{"compound": "AsCu3S4", "space_group": "No. 215", "system": "point defect Fe_Cu, 1 out of 12", "method": "LDA+SOC", "density of states N(E) averaged over approximately EF ± 0.4 eV [states/eV per atom]": 0.388, "total spin moment per cell [μB]": 3.603, "maximum atom-resolved spin moment [μB]": 2.815, "largest magnitude of the atomic orbital moment μL [μB]": 0.042}
{"compound": "Sc4Cu2ZnAl", "space_group": "R-3m", "system": "neutral Zn vacancy, 32-atom cell", "method": "HSE12", "density of states N(E) averaged over approximately EF ± 0.4 eV [states/eV per atom]": 0.476}
{"compound": "Hf-Fe-Ni compound Hf2FeNi6", "space_group": "No. 12", "method": "OFR2", "density of states N(E) averaged over approximately EF ± 0.4 eV [states/eV per atom]": 0.866, "spin polarization around the Fermi energy [%]": -25.11, "maximum atom-resolved spin moment [μB]": 2.333}
{"compound": "Sr-Au-Cu-Sn compound Sr2AuCu3Sn4", "space_group": "No. 115", "system": "neutral point defect Va_Sr, 30 atoms per supercell", "method": "optB88-vdW", "density of states N(E) averaged over approximately EF ± 0.4 eV [states/eV per atom]": 0.439}
{"compound": "ordered Mg1.5Zn0.5Au", "space_group": "No. 123", "system": "neutral point defect Va_Mg (next to 4 Au, 6 Mg and 4 Zn), 24 atoms per supercell", "method": "HSE06 hybrid DFT", "density of states N(E) averaged over approximately EF ± 0.4 eV [states/eV per atom]": 0.244}
{"compound": "YTiNbIr2", "space_group": "I-4m2", "system": "Pt substituting for Ir, 1 in 10", "method": "r2SCAN meta-GGA", "density of states N(E) averaged over approximately EF ± 0.4 eV [states/eV per atom]": 0.637}
{"compound": "Pt-Ag compound Pt3Ag5", "space_group": "No. 166", "system": "point defect Cd_Ag (site 1 of 3), 1 out of 20", "method": "r2SCAN meta-GGA", "density of states N(E) averaged over approximately EF ± 0.4 eV [states/eV per atom]": 0.376}
{"compound": "B11 TiAu", "space_group": "P4/nmm", "system": "Ag substituting for Au, 6.25% Ag", "method": "r2SCAN meta-GGA", "density of states N(E) averaged over approximately EF ± 0.4 eV [states/eV per atom]": 0.533}
{"compound": "Sc9Al3O2", "space_group": "P-3m1", "method": "r2SCAN meta-GGA", "density of states N(E) averaged over approximately EF ± 0.4 eV [states/eV per atom]": 0.849, "G_VRH [GPa]": 54.29, "VRH Young's modulus [GPa]": 136.0, "elastic stiffness constant C11 [GPa]": 174.3, "elastic stiffness constant C12 [GPa]": 53.28, "elastic stiffness constant C13 [GPa]": 47.45}
{"compound": "Mg-Pt-Sn compound MgPt6Sn", "space_group": "No. 123", "system": "neutral point defect Va_Pt (next to 2 Mg, 8 Pt and 2 Sn), 32 atoms per supercell", "method": "rev-vdW-DF2", "density of states N(E) averaged over approximately EF ± 0.4 eV [states/eV per atom]": 0.628}
{"compound": "niobium tin selenide NbSn2Se6", "space_group": "No. 12", "method": "HISS", "density of states N(E) averaged over approximately EF ± 0.4 eV [states/eV per atom]": 0.161}
{"compound": "ScCuGa", "space_group": "Pnma", "method": "TM", "density of states N(E) averaged over approximately EF ± 0.4 eV [states/eV per atom]": 0.571}
{"compound": "La-Y-Al compound La14YAl", "space_group": "No. 123", "method": "rev-vdW-DF2", "density of states N(E) averaged over approximately EF ± 0.4 eV [states/eV per atom]": 1.412}
{"compound": "lutetium scandium zinc silicide Lu2Sc4Zn5Si", "space_group": "No. 12", "method": "r2SCAN meta-GGA", "density of states N(E) averaged over approximately EF ± 0.4 eV [states/eV per atom]": 0.618, "mixing enthalpy with respect to Cmmm Sc6Zn5Si and Cmmm Lu6Zn5Si [meV/atom]": 9.061}
{"compound": "Sr2CuO3 (distrontium copper trioxide)", "space_group": "No. 71", "system": "point defect P_O (next to 2 Cu), 1 out of 15", "method": "HISS", "remark": "doubtful: the cells may be in different spin or electronic states, so their differences needn't come from the stated change", "density of states N(E) averaged over approximately EF ± 0.4 eV [states/eV per atom]": 0.007}
{"compound": "hafnium zirconium tantalum sulfide Hf3ZrTaS10", "space_group": "No. 156", "system": "neutral point defect Va_S (site 4 of 10), 45 atoms per supercell", "method": "r²SCAN+D3(BJ)", "density of states N(E) averaged over approximately EF ± 0.4 eV [states/eV per atom]": 0.187}
{"compound": "Pt-Cu compound PtCu5", "space_group": "No. 8", "system": "point defect Au_Cu (site 5 of 5), 1 out of 30", "method": "GGA-PBEsol", "density of states N(E) averaged over approximately EF ± 0.4 eV [states/eV per atom]": 0.393}
{"compound": "Hf4NiGe4", "space_group": "C2/m", "system": "Zr substituting for Hf (14-fold site), 1 in 12", "method": "r²SCAN+rVV10+SOC", "density of states N(E) averaged over approximately EF ± 0.4 eV [states/eV per atom]": 0.430}
{"compound": "Zr-Ti-Ni compound Zr2TiNi", "space_group": "No. 123", "method": "optB88-vdW", "density of states N(E) averaged over approximately EF ± 0.4 eV [states/eV per atom]": 1.084}
{"compound": "strontium calcium palladium antimonide Sr2CaPd4Sb3", "space_group": "No. 115", "system": "neutral point defect Va_Sb (5-fold site), 30 atoms per supercell", "method": "optB88-vdW", "density of states N(E) averaged over approximately EF ± 0.4 eV [states/eV per atom]": 0.481}
{"compound": "SrAgCuGe2", "space_group": "I-4m2", "system": "Al substituting for Ge, 10% Al", "method": "GGA-PBEsol", "density of states N(E) averaged over approximately EF ± 0.4 eV [states/eV per atom]": 0.341}
{"compound": "Ag-Cu compound Ag8Cu", "space_group": "No. 162", "system": "neutral point defect Cu_Ag (next to 9 Ag and 3 Cu), 27 atoms per supercell", "method": "HSE12", "remark": "doubtful", "density of states N(E) averaged over approximately EF ± 0.4 eV [states/eV per atom]": 0.263}
{"compound": "Hf-Pd-Ga compound Hf6PdGa2", "space_group": "No. 189", "method": "BLYP", "density of states N(E) averaged over approximately EF ± 0.4 eV [states/eV per atom]": 0.924}
{"compound": "tungsten gallium silicide W2GaSi3", "space_group": "No. 99", "method": "r2SCAN meta-GGA", "density of states N(E) averaged over approximately EF ± 0.4 eV [states/eV per atom]": 0.300}